We ran r2SCAN on InGaZnO4 (R3m) doped with germanium to 4.9×10²⁰ atoms/cm³ (4% of the indium sites) (crystal with Ga and Zn in separate layers, periodic array of neutral dopants, at the undoped r2SCAN lattice, no spin-orbit coupling) (remark: not checked against measurements) and found that its v_doped/v_undoped (band velocity at the Fermi surface, supercell folding corrected) is 0.99, its spectral weight retained by the unfolded band at E_F is 98 %, its germanium admixture in the band at the Fermi energy is 1.7 % and its projected weight of the undoped band on the atom to be replaced, at the Fermi surface is 1.2 %.